PBE predicts that Si$_{Ge}$[0] (site 2 of 4) in Ge$_{4}$Si (C2/m, No. 12) (30-atom cell, Si-rich growth conditions) (remark: doubtful: it includes the strain energy of another functional's geometry) has a formation energy of -0.02 eV.

MACE-MPA-0 (machine-learned potential) predicts that As$_{S}$ (site 1 of 2) in SnSTe (P3m1, No. 156) (1/8 substitution) (remark: doubtful: it includes the strain energy of another functional's geometry) has a substitution energy of 1.10 eV.

optB88-vdW predicts that CdB$_{4}$Sn (Pmmm, No. 47) has a density of states within about 0.4 eV of the Fermi level of 0.285 states/eV per atom.

PBE gives the (11-20) surface of In2PSb (R3m) (8.9 Å film) a theoretical smallest direct gap of 0.842 eV.

PBE+D3(BJ) gives the (110) surface of SrCaSbI (P4/mmm, No. 123) (16.5 Å thick) an electron affinity of 3.17 eV.

r²SCAN predicts that In$_{8}$P$_{3}$As$_{5}$ (Pm, No. 6) has a lattice constant a of 7.384 Å, a lattice constant b of 4.266 Å and a lattice constant c of 14.15 Å.

PBEsol gives B2 NiMn (Pm-3m) a lattice constant a of 2.869 Å, a density of 7.986 g/cm³, a mean distance to the nearest neighbour of 2.485 Å and a shortest distance between two atoms of 2.485 Å. Experiment gives NiMn (Pm-3m) a = 2.97 Å (β, cubic, powder, precipitate isolated from aged Fe-Ni-Mn martensite, X-ray diffraction).

PBE gives the (110) surface of CoPdGeSi (P4mm) (9.3 Å film) a density of states within about 0.2 eV of the Fermi level of 0.655 states/eV per atom.

PBEsol predicts that Sn$_{4}$SSe$_{2}$Te (Pmmm, No. 47) has a highest zone-centre vibration of the computed cell of 165.9 cm⁻¹.

HSE06 predicts that CuHFCl (R3m) has a theoretical band gap of 2.94 eV.

vdW-DF-cx gives the (110) surface of FeCo2Ni (P4/mmm) (3.5 Å film) (remark: doubtful: it includes the strain energy of another functional's geometry) a surface energy of 2.85 J/m².

WC gives Ni3RuSi8 (Pm-3m) a density of states within about 0.4 eV of the Fermi level of 0.223 states/eV per atom.